DFT results

compound & symmetry & system & functional & remark & result \\
\hline
rhombohedral ordered W0.5Mo0.5N & R3, No. 146 & under biaxial strain of +2.4% in the (11-20) plane & DFT-PBEsol & - & V/N 10 Å³ per atom \\
TlHgCl3 & Pm-3m & - & DFT-PBE & without LO-TO splitting & highest-frequency Γ mode without LO–TO splitting 216 cm^-1 \\
TaNbCN & R-3m & R-3m order with 25% unlike pairs & DFT-r2SCAN & - & calculated bandgap 0.0 eV \\
hexagonal HgBeS2 & P63mc, No. 186 & - & HSE06@PBE & - & calculated lowest direct band-gap energy E_dir 1.822 eV \\